First-principles data

Randomly placed Pd atoms on Ir sites in Ir (iridium) (Fm-3m) (c = 2.9/100 per lattice site, no phonons, direction-averaged) was studied in r²SCAN + Kubo-Greenwood on PBEsol geometries (remark: spin-orbit coupling, which is left out, would probably raise it), where its residual resistivity equals 4.1 μΩ cm and its residual resistivity per defect concentration equals 1.4 μΩ cm per % of sites.
Within PBEsol + Kubo-Greenwood, randomly placed Si atoms on Al sites in CuAl2 (copper dialuminide) (I4/mcm) (mean over directions with stationary atoms, defect-to-lattice-site ratio 6.2:100, or 9% of the aluminum positions) is found to have a residual resistivity of 7.6 μΩ cm and a residual resistivity per defect concentration of 1.2 μΩ cm per % of sites.